First-principles data

crystal, space group, case, theory, remark, ¹⁷O A_iso [MHz], "axial component of the ¹⁷O hyperfine tensor, (A∥ − A_iso)/2 [MHz]", C_Q(¹⁷O) [MHz], integrated spin magnetization in the atom's Voronoi volume [electrons]
monoclinic HfO2, P21/c, "Ba on Hf's site next to S on O's site, charge -1, spin 1/2, on the O site with 3 Hf at a mean 2.08 Å, about C1 symmetry, nucleus: O with 4 Hf at 2.14 to 2.29 Å, 2.89 Å from the atom with the most spin", DD-PBE0 on HSE06 geometries, this charge is never the stable one, -5.80, -2.05, -1.11, 0.012